Simulation summary

With LAK on r2SCAN geometries, we obtain for a Zn atom (neighbours O at 1.89, 1.96, 1.99 and 2.00 Å; nearest metal Zn at 2.92 Å; 2.22 Å from the defect) at an O vacancy (charge +2; the missing O was bonded to 2 In and 2 Zn; nearest metals Zn at 2.2 Å, In at 2.5 Å, In at 2.6 Å, Zn at 2.7 Å and Zn at 3.1 Å) in In-Zn-O in the amorphous phase (In:Zn at. ratio 1:2) (remark: such values missed their lab check; a learned potential made the glass) a C_Q (e²qQ/h) of ⁶⁷Zn of 22.8 MHz and a quadrupolar asymmetry of 0.56.

Calculations on the aqueous cleavage of the Hf-O bond of HfF3-OHf(OH)3 (a cluster model of HfO2) by F⁻ (3 further explicit waters, etchant at 1 mol/L, an alternative to the lowest path found, a path on which the metal first binds the new group) with PBE0-D3(BJ)/SMD//B3LYP-D4 (remark: this method missed its lab check; the metal has fewer neighbors than in many solids, so may react far more easily than its film; the metal may hold too few waters; ωB97M-V's barriers on metals are below measured ones; forms with a further bridge, which can be much lower, were left out) yield a largest free energy barrier at 25 °C measured from the reactants or any preceding minimum of 65.8 kJ/mol.

Calculations on the reaction Si2H6* → 2 SiH3* on Si-terminated CoSi2(111) precovered with 0.7 iPr-dad per nm² (1.49 nm² cell, iPr-dad: 1,4-diisopropyl-1,4-diazabutadiene) with r2SCAN+rVV10//rev-vdW-DF2 (remark: not checked against measurements) yield a ΔE of reaction with adsorbates at infinite separation of -1.96 eV.

Calculations on a Zn atom (neighbours O at 1.97, 2.00, 2.08, 2.12 and 2.19 Å; nearest metal Zn at 2.91 Å) in In-Zn-O in the amorphous phase (In:Zn at. ratio 2:1) (defect-free quenched configuration #5) with r2SCAN ΔSCF (remark: not checked against measurements; a learned potential made the glass) yield a Zn 2p binding energy relative to the average for zinc in the defect-free film of 0.15 eV.

Calculations on an O atom (bonded to 2 In and 1 Ga; 2.61 Å from the defect) at an O vacancy with one H 3.3 Å away (charge -1; as H on metal; the missing O was bonded to 1 In and 2 Ga; the metals nearest to the vacant site are In at 1.5 Å, Ga at 1.7 Å, Ga at 2.7 Å, Ga at 3.5 Å and In at 3.7 Å) in amorphous In-Ga oxide (In:Ga = 1:1) with HSE06 on r2SCAN geometries (remark: such values missed their lab check; a learned potential made the glass; metals trap two of the electrons, and in HSE06 such forms are almost never as stable as charge +1) yield a ¹⁷O quadrupole coupling C_Q (eQV_zz/h) of 4.51 MHz.

With DLPNO-CCSD(T)/CBS//B3LYP-D4 plus ωB97M-V/SMD solvation, we obtain for HO2⁻ oxidation of the silicon–hydrogen bond of SiH(OH)2-H in aqueous medium (extra explicit H2O: 3, etchant: 1 mol/L, reaction type: multistep oxidation) (remark: this method missed its lab check) a free energy of the pre-reaction complex with respect to the isolated reactants at 25 °C of -11.7 kJ/mol, a first transition-state free energy referenced to the reactants at infinite separation (silicon–oxygen bond formation, 25 °C) of 23.7 kJ/mol, a ΔG of the adduct intermediate with respect to the separate reactants at 25 °C of 0.3 kJ/mol, a free energy of the second transition state (H–O bond forming, Si–H and O–O bonds breaking, hydrogen transfer) with respect to the isolated reactants at 25 °C of 39.8 kJ/mol and a ΔGPC relative to isolated reactants (T = 25 °C) of -461.2 kJ/mol.

With r2SCAN-D4//ωB97X-D3(BJ), we obtain for gas-phase electron-impact dissociative ionization of MoF5(hmds) to MoF5⁺ + hmds, with 2 electrons outgoing (hmds: bis(trimethylsilyl)amido) (remark: not checked against measurements) a 0 K thermochemical threshold energy of 12.35 eV.

With PBEsol (partly with r2SCAN force constants) + T-matrix and Boltzmann transport, we obtain for the point defect Cl_{Sb} in zinc blende AlSb (1×10²⁰ cm⁻³ neutral defects, chlorine relaxed off-site into a vacancy–interstitial-like configuration) (remark: the same calculation in r2SCAN missed its lab check; rough, as a distortion around the defect is nearly unstable) a κL at 200 K of 17.3 W/m-K, a κL at 400 K of 10.9 W/m-K and a κL at 600 K of 8.11 W/m-K.

With r2SCAN ΔSCF on r2SCAN+rVV10 geometries, we obtain for an O atom (in C2F3O2; bonded to C, and to Y of the surface) of the adsorbed product of the step OH* + CF3COOH → O2CCF3* + H2O on bixbyite (Ia-3) Y2O3 with a hydroxylated (111) face carrying bridging OH at an areal density of 3.1 nm⁻² (coverage 0.52 × 10¹⁴ cm⁻²) (remark: not checked against measurements; the product may have lower forms; less sure, as electrons probably drifted into a level that the hole pulls down) an O 1s XPS chemical shift referenced to the O atom bonded to C in the free CF3COOH molecule of -2.98 eV and a final-state term of ΔBE(O 1s) vs. gas-phase CF3COOH (reference O bonded to C) of -1.77 eV.

Calculations on a C atom (bonded to 3 H and N) of intact adsorbed MeNH2 on pristine (001) facet of C54-type TiSi2 (coverage 0.64 × 10¹⁴ cm⁻²) with PBEsol ΔSCF on r2SCAN+rVV10 geometries (remark: its lab check passed, but had no case like this; the thin slab distorts; the surface is metastable, as it has a lower form) yield a C 1s core-level binding energy relative to EF (calibrated against one experimental peak) of 286.54 eV.

With PBE0-D3(BJ)//ωB97X-D3(BJ), we obtain for the gas-phase dissociative ionization e⁻ + MnCp(CO)2(CNMe) → MnCp(CO)(CNMe)⁺ + CO + 2 e⁻ (CNMe: methyl isocyanide) (remark: a ground state's spin is unsure) a 0 K thermochemical threshold energy of 7.73 eV.

Calculations on the reaction Zn-O + H2 → Zn-H + H-O of one molecule with one Zn-O bond in Zn2SiO4 (amorphous) (one typical reaction site, bond length 1.87 Å, first shell of the attacked Zn: 4 O, of the leaving O: 1 Si and 2 Zn at 111° and 127° to the bond) with r2SCAN on r2SCAN+rVV10 geometries (remark: the same calculation in r2SCAN+rVV10 missed its lab check on reaction energies; a learned potential made the glass; the search is unsure in glasses with a metal; reducing the cations instead may be far more favourable) yield an energy of the product minus that of the free molecule plus the empty glass of 1.55 eV.

Calculations on the Ge_{La}-Y_{La} complex in hexagonal La2O3 in P-3m1, no. 164 (charge -3, atom: Ge with 2 O at 1.99 to 2.09 Å and 1 La at 3.17 Å, part of the defect) with HSE06 ΔSCF on r2SCAN geometries (remark: such values missed their lab check) yield a Ge 2p binding energy minus that of germanium substituting for lanthanum in charge state +1 of -2.98 eV.

Calculations on the gas-phase protolysis W(OH)3F3 + H2O → W(OH)4F2 + HF with PW6B95-D3(BJ)//ωB97X-D3(BJ) (remark: the same calculation in ωB97M-V missed its lab check on activation energies) yield an activation enthalpy at 298 K relative to the separated reactants on the singlet surface of 56.9 kJ/mol.

Calculations on an O atom (bonded to 3 Ir of the surface) of the adsorbed product of the step OH* → O* + H* (earlier: OH is adsorbed alone) on clean Ir(111) (coverage 0.98 × 10¹⁴ cm⁻²) with r2SCAN ΔSCF on r2SCAN+rVV10 geometries (remark: not checked against measurements; the product may have lower forms) yield an O 1s BE shift from O with 2 bonded H neighbors in H2O vapor (WF of the adsorbate-free surface added) of -4.22 eV, an O 1s binding-energy shift excluding final-state relaxation, with the pre-adsorption surface work function added (reference: O bonded to 2 H in gas-phase H2O) of 2.42 eV and a final-state (FS) term of the O 1s CLS (ref. O bound to 2 H in H2O gas, adsorbate-free surface WF added) of -6.64 eV.

With r2SCAN meta-GGA, we obtain for a Zn atom (bonded to 4 O; 3.98 Å from the defect) at an O vacancy holding one H (charge -1; as H on metal; the missing O was bonded to 2 In, 1 Ga and 1 Zn; nearest metals Zn at 2.0 Å, Ga at 2.1 Å, In at 2.3 Å, In at 2.5 Å and In at 3.2 Å) in a-In–Ga–Zn–O with cation ratio In:Ga:Zn = 3:1:1 (remark: such values missed their lab check; a learned potential made the glass; it may ionize in a larger cell; metals trap two of the electrons, and in HSE06 such forms are almost never as stable as charge +1) a C_Q (e²qQ/h) of ⁶⁷Zn of 8.2 MHz and a quadrupolar asymmetry of 0.24.

With r2SCAN meta-GGA, we obtain for Br bound to the Ru vacancy in Ru2Al3 in I4/mmm, no. 139 (Br with 4 Ru and 5 Al neighbors, one Al leaving its site to form the antisite Al_Ru, incl. vacancy formation, μ_Br from HBr consumed and H2 released, μ_Ru from pure Ru) (remark: not checked against measurements) a dissolution energy neglecting zero-point vibrations of 4.98 eV and a zero-point-corrected energy of solution ΔE_sol of 5.00 eV.

With rev-vdW-DF2, we obtain for the reaction AlH2(iPr-amd)* → AlH2* + iPr-amd* on Al-terminated Ni2Al3(10-11) (iPr-amd: N,N'-diisopropylacetamidinate) (remark: this method missed its lab check) an energy barrier for the surface reaction from the adsorbed initial state of 0.97 eV and an ETS relative to the gas-phase reactant of -1.16 eV.

With r2SCAN meta-GGA, we obtain for Tc on Mg's site in MgO in Fm-3m (net spin 2 μB at charge +1 and 1 μB at charge 0) a ΔQ in the one-dimensional configuration coordinate diagram (+1/0) of 1.05 amu^½ Å and a maximum displacement of any atom between the q = +1 and q = 0 geometries of 0.10 Å.

Calculations on substitutional C on the Si site near the SiO2/4H-SiC(11-20) interface (0.6 Å from interface 2 in a-SiO2, coordinated by 1 C and 3 O) with HISS (remark: one site in one model; a metastable level in HSE06; the same calculation in HSE06 missed its lab check) yield a Fermi level above the 4H-SiC VBM at which charge states +2 and +1 have equal formation energy of 0.71 eV and a Fermi level above the 4H-SiC VBM at which charge states +1 and 0 have equal formation energy of 0.67 eV.

With HSE06 hybrid DFT, we obtain for interstitial O near the interface of amorphous HfO2 on amorphous Al2O3 (0.9 Å into the amorphous HfO2 from interface 1, bonded to 1 Hf + 1 O at charge +2, bonded to 2 Al + 1 Hf at charge -2) (remark: one site in one model; this method missed its lab check) an isotropic 17O hyperfine splitting constant of the atom bearing the most spin density, in the +1 charge state of -45.5 MHz.

Calculations on an isolated slab with 2 metal-atom layers built from bulk antipolar Pbca Hf0.5Zr0.5O2 in the (001) orientation (indices based on a 10.0 × 5.2 × 5.1 Å unit cell, layered Hf/Zr ordering, bare surfaces) with one-shot HSE06 on r2SCAN+rVV10 orbitals and geometries (remark: not checked against measurements; the film left that phase as it relaxed, and what it became depends on the search) yield a surface excess energy per unit area relative to the parent crystal, averaged over both sides of 1.079 J/m^2 and an energy difference E − Em (m: bulk monoclinic P21/c phase) of 938.8 meV per cation.

Calculations on an intermediate of the gas-phase ligand exchange Ir(acac)(cod) + AlCl3 → Ir(cod)Cl + Al(acac)Cl2 (singlet, with both the old and the new bonds; acac: acetylacetonate, cod: 1,5-cyclooctadiene) with r2SCAN-D4//ωB97X-D3(BJ) (remark: not checked against measurements) yield a 298 K enthalpy referenced to the isolated reactants of -136.4 kJ/mol.

Calculations on interstitial chlorine diffusion in Ta2C in P-3m1, no. 164 (stable site: Cl in place of C, C pushed out, fastest path inside the (001) plane, 1 bar partial pressure of Cl2, dilute, no compound forming) with PBEsol + harmonic transition-state theory on rescaled r2SCAN geometries and vibrations (remark: not checked against measurements; the lowest interstitial has a host atom off its site, which may take a high barrier to reach; in the undisturbed crystal it would dissolve less, bind to vacancies more strongly and perhaps move faster; one saddle of the network is mostly a move of host atoms, with an assumed prefactor; one hop wasn't confirmed by a DFT saddle, so a barrier may be higher; reaching this path from the most stable site may cost more) yield a log10 permeability in atoms/(m·s) at 100 °C of -68.8, a log10 permeability in atoms/(m·s) at 400 °C of -30.6 and a log10 permeability in atoms/(m·s) at 800 °C of -12.8.